Simulation summary

When the reaction [C4H9O3P]H* + HfCl4 → [C4H9O3P]HfCl3* + HCl at a full inhibitor layer of butylphosphonic acid (bound by BuPO3H2 + OH* → PC4H10O3* + H2O; 3.4 per nm²), less one molecule per cell, on amorphous SiO2 with 4.1 OH per nm² (1.45 nm² cell) is calculated with ωB97M-V//r2SCAN+rVV10 (remark: not checked against measurements; from a constrained structure, not a true saddle; one patch of a glass that a learned potential made; the constraint may raise the top; the products lie above the transition state; the slab has a lower form), the apparent barrier (transition state vs. separated reactants) is -1.92 eV.